With r²SCAN, we obtain for Zn4TiGe2SiN8 (space group P1) a computed E_g of 3.13 eV.

Calculations on rhombohedral Ta4GaTe8 (space group R3m, no. 160) with HSE06 yield a computed E_g of 0.61 eV.

With r²SCAN, we obtain for orthorhombic BaCl2 (space group Pnma) a computed min. direct gap of 5.57 eV.

Calculations on VF5 (space group I4) with r²SCAN+rVV10 yield a stabilization energy due to electron self-trapping of 0.71 eV, an electron polaron level below the CBM of 1.44 eV and a small electron polaron binding energy on a metal or metalloid site of 0.71 eV.

With RPA, on RPBE's structures, we obtain for the (101) surface of Nb3Ir5 (space group I4/mmm) (sites: 2) a CO adsorption energy E_ads calculated within the random-phase approximation (RPA) of -1.72 eV.

Calculations on tetragonal TaZrN (space group P4/nmm, no. 129) (no spin) with r²SCAN yield a V/N of 14.5 A^3/atom.

Calculations on the (100) surface of Ti2CO (space group I41/amd) with r²SCAN yield a work function of 2.74 eV.

Calculations on orthorhombic Zn2CdF6 (space group Pbcn, no. 60) with HSE06 yield a computed E_g of 5.77 eV.